First-principles data

| crystal | system | theory | remark | result |
|---|---|---|---|---|
| free pair of neutral chlorine and lutetium atoms | lowest electronic state found, relative to the separated-atom limit | scalar-relativistic MP2 | not checked against measurements; less sure, as one determinant describes the pair poorly | potential energy of interaction with the atoms 1 Å apart 125.2 eV; potential energy of interaction with the atoms 1.1 Å apart 80.71 eV |
| amorphous Al2O3 with 7.2 OH per nm² | N atom (bonded to 2 C and Mo; accepting an H bond from O; one of 2 alike) of intact adsorbed Mo(NMe2)4, coverage 0.90 per nm² | r2SCAN ΔSCF on r2SCAN+rVV10 geometries | its lab check passed, but had no case like this; one small patch, and a learned potential made the glass; the surface is metastable, as it has a lower form; at best metastable, as a reacted form is lower | nitrogen 1s ionisation energy referred to the adsorbate-free surface's vacuum level after calibration against a single measured line 403.38 eV |